Computed values

Task: estimate the r2SCAN+rVV10 result for C30H28N6NiO4S2 in P-1.
Answer: heat of formation -0.09 eV/atom

Q: What does r2SCAN meta-GGA give for the 99Ru Mössbauer spectrum of YZrRu2 in P4/mmm?
A: The δ(Ru) relative to metallic Ru is -0.13 mm/s, the signed quadrupole coupling constant (QCC) of Ru is -0.07 mm/s, the Vzz(Ru) is -0.89 ×10²¹ V/m² and the Ru quadrupolar asymmetry parameter ηQ is 0.84.

Q: What does r2SCAN+U give for Sr2YFe3O8 in P4/mmm?
A: The conduction-band effective mass is 3.40 m_e.

Task: estimate the r2SCAN meta-GGA result for PbP7 in P21/c.
Answer: energy separation between the two highest valence bands 0.00 eV